Simulation summary

| crystal | symmetry | system | theory | calculated smallest direct gap [eV] |
|---|---|---|---|---|
| Cs2AgRhF6 | Fm-3m | (110) surface, 6.2 Å film | HSE12 | 3.871 |